DFT results

According to PBE0-D3(BJ)/SMD//B3LYP-D4, the solution-phase reaction Si(CH3)3(OCH2CH3) + H2O → CH3CH2OH + Si(OH)(CH3)3 (solvent: water) (undissociated molecules at 1 mol/L in pure water, no explicit solvent) (remark: checked against only a few measurements) has a Gibbs free energy change for the reaction at 25 °C of -9.7 kJ mol⁻¹.
At the r2SCAN-D4/SMD//B3LYP-D4 level, the aqueous-phase conversion of H3PO4 and Si(OH)3(OHf(OH)3) to Si(OH)3(OP(O)(OH)2) and Hf(OH)4 (undissociated molecules at 1 mol/L in pure water, no explicit solvent) (remark: checked against only a few measurements) shows a Gibbs free energy change for the reaction at 25 °C of 21.6 kJ mol⁻¹.
According to PBE0-D3(BJ)/SMD//B3LYP-D4, the aqueous reaction HF + C3H12O2Si3 (SMILES O[Si]1(O)C[SiH2]C[SiH2]C1) → SiF(OH)2(CH2SiH2CH2SiH2CH3) (undissociated molecules at 1 mol/L in pure water, no explicit solvent) (remark: checked against only a few measurements; the continuum hydrates HF too weakly) has a Gibbs free energy change for the reaction at 25 °C of -102.5 kJ mol⁻¹.
At the PBE0-D3(BJ)/SMD//B3LYP-D4 level, the solution-phase reaction SiH2F(SiH3) + H2O → SiH2F(OH) + SiH4 (solvent: water) (undissociated molecules at 1 mol/L in pure water, no explicit solvent) (remark: checked against only a few measurements) shows a Gibbs free energy change for the reaction at 25 °C of -100.6 kJ mol⁻¹.
At the PBE0-D3(BJ)/SMD//B3LYP-D4 level, the solution-phase reaction Si(CH3)(OSiH3)3 + HF → SiF(CH3)(OSiH3)2 + SiH3(OH) (solvent: water) (undissociated molecules at 1 mol/L in pure water, no explicit solvent) (remark: checked against only a few measurements; the continuum hydrates HF too weakly) shows a Gibbs free energy change for the reaction at 25 °C of -27.9 kJ mol⁻¹.
At the DLPNO-CCSD(T)/CBS//B3LYP-D4 plus ωB97M-V/SMD solvation level, the solution-phase reaction H2O2 + InCl2(AsH2)(H2O) → H2O + InCl2(OAsH2)(H2O) (solvent: water) (undissociated molecules at 1 mol/L in pure water, no explicit solvent) (remark: checked against only a few measurements) shows a Gibbs free energy change for the reaction at 25 °C of -270.3 kJ mol⁻¹.
According to LC-ωPBE-D3(BJ)/SMD//B3LYP-D4, the solution-phase reaction Br2 + SiH2(SiH3)2 → SiH3Br + SiH2Br(SiH3) (solvent: water) (undissociated molecules at 1 mol/L in pure water, no explicit solvent) (remark: checked against only a few measurements) has a Gibbs free energy change for the reaction at 25 °C of -270.2 kJ mol⁻¹.
At the LC-ωPBE-D3(BJ)/SMD//B3LYP-D4 level, HCl + Hf(OH)3(OHf(OH)3) → HfCl(OH)3 + Hf(OH)4 (in water) (undissociated molecules at 1 mol/L in pure water, no explicit solvent) (remark: checked against only a few measurements) shows a Gibbs free energy change for the reaction at 25 °C of -36.1 kJ mol⁻¹.
According to ωB97M-V/SMD//B3LYP-D4, the aqueous reaction H2O + H8O12Si4 (SMILES O[Si]1(O)O[Si](O)(O)O[Si](O)(O)O[Si](O)(O)O1) → Si(OH)3(OSi(OH)2(OSi(OH)2(OSi(OH)3))) (undissociated molecules at 1 mol/L in pure water, no explicit solvent) (remark: checked against only a few measurements) has a Gibbs free energy change for the reaction at 25 °C of 18.2 kJ mol⁻¹ and a change in electronic energy on reaction of -14.0 kJ mol⁻¹.
At the ωB97M-V/SMD//B3LYP-D4 level, the solution-phase reaction HF + SiH(OH)(SiH3)(OSiH3) → SiF(OH)(SiH3)(OSiH3) + H2 (solvent: water) (undissociated molecules at 1 mol/L in pure water, no explicit solvent) (remark: checked against only a few measurements; the continuum hydrates HF too weakly) shows a Gibbs free energy change for the reaction at 25 °C of -127.2 kJ mol⁻¹ and a change in electronic energy on reaction of -122.3 kJ mol⁻¹.
According to DLPNO-CCSD(T)/CBS//B3LYP-D4 plus ωB97M-V/SMD solvation, NH2OH + Hf(OH)3(OHf(OH)3) → Hf(OH)3(ONH2) + Hf(OH)4 (in water) (undissociated molecules at 1 mol/L in pure water, no explicit solvent) (remark: checked against only a few measurements) has a Gibbs free energy change for the reaction at 25 °C of -6.1 kJ mol⁻¹.
According to ωB97M-V/C-PCM//B3LYP-D4, the solution-phase reaction H2O2 + Ge(OH)3(SnH3) → H2O + Ge(OH)3(OSnH3) (solvent: water) (undissociated molecules at 1 mol/L in pure water, no explicit solvent) (remark: checked against only a few measurements) has a Gibbs free energy change for the reaction at 25 °C of -356.6 kJ mol⁻¹.
According to LC-ωPBE-D3(BJ)/SMD//B3LYP-D4, the solution-phase reaction SiH(OH)(CH3)(SiH3) + H2O2 → Si(OH)2(CH3)(SiH3) + H2O (solvent: water) (undissociated molecules at 1 mol/L in pure water, no explicit solvent) (remark: checked against only a few measurements) has a Gibbs free energy change for the reaction at 25 °C of -441.8 kJ mol⁻¹.
According to ωB97M-V/C-PCM//B3LYP-D4, the solution-phase reaction H2O2 + Si(OH)(AsH2)(SiH3)2 → H2O + Si(OH)(AsH2)(SiH3)(OSiH3) (solvent: water) (undissociated molecules at 1 mol/L in pure water, no explicit solvent) (remark: checked against only a few measurements) has a Gibbs free energy change for the reaction at 25 °C of -525.1 kJ mol⁻¹.
According to r2SCAN-D4/SMD//B3LYP-D4, the solution-phase reaction H3PO4 + GeH2(OH)(GeH3) → H2O + P(O)(OH)2(OGeH2GeH3) (solvent: water) (undissociated molecules at 1 mol/L in pure water, no explicit solvent) (remark: checked against only a few measurements) has a Gibbs free energy change for the reaction at 25 °C of -10.6 kJ mol⁻¹.
At the DLPNO-CCSD(T)/CBS//B3LYP-D4 plus ωB97M-V/SMD solvation level, the solution-phase reaction H2O2 + SiH(GeH3)3 → H2O + Si(OH)(GeH3)3 (solvent: water) (undissociated molecules at 1 mol/L in pure water, no explicit solvent) (remark: checked against only a few measurements) shows a Gibbs free energy change for the reaction at 25 °C of -407.9 kJ mol⁻¹.